Simulation summary

optB88-vdW//r2SCAN+rVV10 predicts that the reaction [C4H12NSi]H* + MoCl5 → [C4H12NSi]MoCl4* + HCl at a full inhibitor layer of bis(dimethylamino)dimethylsilane (bound by SiMe2(NMe2)2 + 2 H* → SiC4H13N* + C2H7N; 2.0 per nm²), less one molecule per cell, on amorphous WO3 with 4.1 OH per nm² (a model of tungsten's native oxide) (1.46 nm² cell) (remark: not checked against measurements; one patch of a glass that a learned potential made) has a ΔE, separated reactants → adsorbed products of 0.81 eV and a reaction energy including product desorption, relative to the separated reactants of 1.40 eV.